DFT results

B3LYP-D4/C-PCM predicts that the second transition state in the aqueous cleavage of the Si-N bond of SiF3-N(CH3)SiH3 (a cluster model of SiCN) by water (3 further explicit waters, in pure water, associative path; at this point: H transfer) has a Si-N distance (bond to the leaving group) of 1.735 Å and a magnitude of the imaginary frequency of 32 cm-1.

B3LYP-D4/C-PCM gives the first intermediate in the aqueous cleavage of the Si-N bond of SiF₃-N(CH₃)SiH₃ (a cluster model of SiCN) by HF with H₃O⁺ (3 further explicit waters, etchant at 1 mol/L, its parts already together, associative path; at this point: adduct) a Si-N distance (bond to the leaving group) of 1.761 Å.

B3LYP-D4/C-PCM predicts that the fifth transition state in the aqueous cleavage of the Si-N bond of SiF2-NH in the ring SiF2NH(SiH2NH) (a cluster model of silicon nitride) by H3PO4 (3 further explicit waters, etchant at 1 mol/L, associative path; at this point: Si-N breaks) has a Si-N distance (bond to the leaving group) of 2.820 Å and a magnitude of the imaginary frequency of 68 cm-1.

B3LYP-D4/C-PCM gives the transition state of the second step of aqueous silicon–nitrogen bond cleavage by OH⁻ in the silicon nitride model compound Si(NH₂)₃–NH₂ (2 further explicit waters, etchant at 1 mol/L, associative path; at this point: H transfer) a Si-N distance (bond to the leaving group) of 1.928 Å and a magnitude of the imaginary frequency of 891 cm-1.

B3LYP-D4/C-PCM gives the fourth intermediate in the aqueous cleavage of the Si-N bond of Si(NH2)2F-NHSiH3 (a cluster model of silicon nitride) by HF2⁻ (6 further explicit waters, etchant at 1 mol/L, associative path; at this point: adduct) a Si-N distance (bond to the leaving group) of 2.013 Å, a Si-O distance (new bond) of 1.757 Å and an angle between the new bond and the bond to the leaving group of 88 degrees.

B3LYP-D4/C-PCM predicts that the first transition state in the aqueous cleavage of the Si-N bond of SiF3-NHSi(NH2)3 (a cluster model of silicon nitride) by HF with H3O⁺ (3 further explicit waters, etchant at 1 mol/L, its parts already together, associative path; at this point: Si-F forms and 2 H transfers) has a Si-N distance (bond to the leaving group) of 1.680 Å, a magnitude of the imaginary frequency of 84 cm-1, a Si-F distance (forming bond) of 2.507 Å and an angle between the forming bond and the bond to the leaving group of 78 degrees.

B3LYP-D4/C-PCM predicts that the fourth transition state (TS4) of H₂PO₄⁻ attack on the Si-N bond of the silicon nitride model cluster Si(NH₂)₂F-N(SiH₃)₂ in water (3 further explicit waters, etchant at 1 mol/L, associative path; at this point: H transfer) has a Si-N distance (bond to the leaving group) of 1.949 Å and a magnitude of the imaginary frequency of 1019 cm-1.

B3LYP-D4/C-PCM predicts that INT2 of the aqueous Si–N bond cleavage in the Si(NHSiH₃)₂(NH₂)–NHSiH₃ silicon nitride model cluster by H₃PO₄ with H₃O⁺ (3 further explicit waters, etchant at 1 mol/L, its parts already together, associative path; at this point: adduct) has a Si-N distance (bond to the leaving group) of 2.026 Å, a Si-O distance (new bond) of 1.686 Å and an angle between the new bond and the bond to the leaving group of 86 degrees.

B3LYP-D4/C-PCM gives the fourth intermediate in the aqueous cleavage of the Si-N bond of Si(CH3)(NH2)2-NHSiH3 (a cluster model of SiCN) by H2F3⁻ (3 further explicit waters, etchant at 1 mol/L, associative path; at this point: adduct) a Si-N distance (bond to the leaving group) of 1.977 Å.

B3LYP-D4/C-PCM predicts that the fourth intermediate in the aqueous cleavage of the Si-N bond of Si(NH2)2(OH)-N(SiH3)2 (a cluster model of silicon nitride) by HF2⁻ with NH4⁺ (3 further explicit waters, etchant at 1 mol/L, its parts already together, associative path; at this point: adduct) has a Si-N distance (bond to the leaving group) of 1.851 Å.

B3LYP-D4/C-PCM predicts that the fifth transition state in the aqueous cleavage of the Si-N bond of Si(SiH3)2(NH2)-NHSiH3 (a cluster model of silicon-rich nitride) by water (helped by H3PO4) (3 further explicit waters, etchant at 1 mol/L, associative path; at this point: Si-O breaks) has a Si-N distance (bond to the leaving group) of 2.012 Å and a magnitude of the imaginary frequency of 95 cm-1.

B3LYP-D4/C-PCM predicts that the silicon nitride cluster model SiF₃-N(SiH₃)₂ in the second intermediate state of its Si–N bond-breaking reaction with aqueous HF₂⁻ (4 further explicit waters, etchant at 1 mol/L, associative path; at this point: adduct) has a Si-N distance (bond to the leaving group) of 1.831 Å.

B3LYP-D4/C-PCM predicts that IM2 in H2O-driven scission of the Si–N bond of the silicon nitride model cluster Si(OH)₃–NHSi(NH₂)₃ in water (3 further explicit waters, in pure water, associative path; at this point: adduct) has a Si-N distance (bond to the leaving group) of 2.100 Å.

B3LYP-D4/C-PCM predicts that the third intermediate in the aqueous cleavage of the Si-N bond of SiF3-N(SiH3)2 (a cluster model of silicon nitride) by water (helped by acetic acid) (3 further explicit waters, etchant at 1 mol/L, associative path; at this point: adduct) has a Si-N distance (bond to the leaving group) of 2.003 Å, a Si-O distance (new bond) of 1.640 Å and an angle between the new bond and the bond to the leaving group of 87 degrees.

B3LYP-D4/C-PCM gives the third intermediate in the aqueous cleavage of the Si-N bond of Si(NHSiH3)2(NH2)-NHSiH3 (a cluster model of silicon nitride) by F⁻ with NH4⁺ (3 further explicit waters, etchant at 1 mol/L, its parts already together, associative path; at this point: adduct) a Si-N distance (bond to the leaving group) of 2.022 Å, a Si-F distance (new bond) of 1.741 Å and an angle between the new bond and the bond to the leaving group of 179 degrees.

B3LYP-D4/C-PCM gives the fourth intermediate in the aqueous cleavage of the Si-N bond of SiF3-N(SiH3)2 (a cluster model of silicon nitride) by HF (6 further explicit waters, etchant at 1 mol/L, associative path; at this point: adduct) a Si-N distance (bond to the leaving group) of 2.015 Å, a Si-O distance (new bond) of 1.751 Å and an angle between the new bond and the bond to the leaving group of 88 degrees.